DFT results

Task: estimate the r2SCAN+U result for Ac₂CoFeO₆ (No. 123).
Answer: average Bader volume of Co 7.1 Å3, average Bader volume of Fe 7.0 Å3, average Bader volume of Ac 19.5 Å3 and average Bader volume of O 11.3 Å3

Q: What does DFT (r2SCAN) give for BaNi₄Sb₂ (No. 166)?
A: The average Bader volume of Ba is 28.5 Å3, the average Bader volume of Ni is 12.9 Å3 and the average Bader volume of Sb is 26.3 Å3.

Q: What does DFT (r2SCAN) give for Ce₃AgGeS₇ (No. 173)?
A: The average Bader volume of Ag is 17.7 Å3, the average Bader volume of Ce is 20.1 Å3, the average Bader volume of Ge is 12.0 Å3 and the average Bader volume of S is 26.2 Å3.

Q: What does r2SCAN+rVV10 give for C₁₆H₁₄I₂N₂ (No. 14)?
A: The average Bader volume of C is 10.2 Å3, the average Bader volume of H is 6.8 Å3, the average Bader volume of N is 14.8 Å3 and the average Bader volume of I is 45.5 Å3.